Simulation summary

- bare TiN(100), tricarbonyl(cycloheptatriene)molybdenum adsorbed on a full inhibitor layer of acetylacetone (enol) (bound by Hacac → C5H7O2* + ½ H2; 3.4 per nm²), 1.78 nm² cell: transition-state theory on optB88-vdW//r2SCAN+rVV10 (remark: not checked against measurements; its electronic state is in doubt; with estimated vibrations) Arrhenius activation energy of molecular desorption (250 °C) 0.64 eV, log10 of the rate constant of molecular desorption in s⁻¹ (150 °C) 10.3, log10 of the rate constant of molecular desorption in s⁻¹ (250 °C) 11.8, log10 of the rate constant of molecular desorption in s⁻¹ (350 °C) 12.8
- non-crystalline HfO2 with 6.7 surface OH groups per square nanometer, reaction [C2H5S2]* + HfCl4 → Cl* + [C2H5S2]HfCl3 at a full inhibitor layer of 1,2-ethanedithiol (bound by ethanedithiol + OH* → C2H5S2* + H2O; 3.3 per nm²), supercell area 1.19 nm², p_gas = 10 Pa: transition-state theory on r2SCAN+rVV10 (remark: not checked against measurements; an unconfirmed saddle; one patch of a glass that a learned potential made; with estimated vibrations) Arrhenius activation energy of the reaction from the adsorbed state (250 °C) 0.58 eV, log10 of the prefactor of the reaction from the adsorbed state in s⁻¹ (250 °C) 13.1, log10 of the rate constant of the reaction from the adsorbed state in s⁻¹ (250 °C) 7.5, log10 of the reverse rate constant in s⁻¹ (250 °C) 6.8, log10 of the reaction probability per collision (250 °C) -0.2
- dried non-crystalline SiO2 featuring exposed, strained Si sites and free OH groups at an areal density of 1.4 nm⁻², reaction O-H* + Hf(MeCp)2Me(OMe) → O-Hf(MeCp)2(OMe)* + CH4 (Hf(MeCp)2Me(OMe) = methoxo(methyl)bis(methylcyclopentadienyl)hafnium), slab cell with a surface area of 1.45 nm²: HSE06-D3(BJ)//r2SCAN+rVV10 (remark: not checked against measurements; one patch of a glass that a learned potential made; the slab has a lower form) reaction energy (from the separated reactants to the adsorbed products) -2.74 eV, reaction energy (from the separated reactants to the separated products) -2.59 eV, reaction energy (from the separated reactants to the separated products, with the surface annealed) -2.79 eV, desorption energy of the gaseous product 0.15 eV
- bare W(110), inhibitor layer of butanethiol (bound by BuSH → C4H9S* + ½ H2), 1.48 nm² cell: RPBE//r2SCAN+rVV10 (remark: r2SCAN+rVV10 missed its lab check on layers' densities and losses) reaction energy per added molecule (from 0 to 0.7 per nm²) -1.59 eV